Calculated properties

When CuNiGa2S4 (No. 7) is calculated with r2SCAN+rVV10, the formation energy is -0.56 eV per atom.
We ran r2SCAN+rVV10 on MgSc2WTe6 (No. 1) and found that its formation energy is -0.91 eV per atom.